{"formula": "MgSn5O6", "sg": "Pm", "case": "nanosheet, 1-layer slab", "xc": "PBE+D3(BJ)", "remark": "doubtful", "conduction band minimum below the vacuum level [eV]": 2.25}
{"formula": "1T-palladium ditelluride", "case": "(10-10) surface plane, film 7.1 angstroms in thickness", "xc": "RPBE", "remark": "doubtful: it includes the strain energy of another functional's geometry", "γ_surf [J/m^2]": 0.09}
{"formula": "TaW2N3", "sg": "P-6m2", "case": "neutral N interstitial (N_i), 24-atom simulation cell, with respect to the elemental phases", "xc": "DFT-PBE", "formation energy [eV]": 3.43}
{"formula": "SnPtTe4", "sg": "Imma", "case": "(110) surface plane, film 8.5 angstroms in thickness", "xc": "DFT-PBEsol", "mean NN distance [Å]": 2.693, "distance between the top and bottom atomic planes of the slab [Å]": 6.119, "minimum interatomic distance [Å]": 2.609}
{"formula": "MoSn3S8", "sg": "R-3m", "case": "Sb substituting for S (Sb_S) (next to 3 Sn), 1 of 16 replaced", "xc": "DFT (LDA)", "remark": "doubtful: the average over energy may be far from the value at the Fermi level itself, and can even change the other way", "electronic density of states near the Fermi level (within about 0.4 eV) [states/eV per atom]": 0.363}
{"formula": "Fe2RhCo", "sg": "Cmcm", "xc": "MACE-MPA-0 (machine-learned potential)", "K_0 [GPa]": 207}
{"formula": "WSiC2", "sg": "P63mc", "case": "P substituting for C (P_C) (4-fold site), 1 of 16 replaced", "xc": "DFT-r2SCAN", "remark": "doubtful: the average over energy may be far from the value at the Fermi level itself, and can even change the other way", "electronic density of states near the Fermi level (within about 0.4 eV) [states/eV per atom]": 0.356}
{"formula": "GaNO4", "sg": "I-4", "xc": "HSE06@PBE", "computed band gap [eV]": 6.34}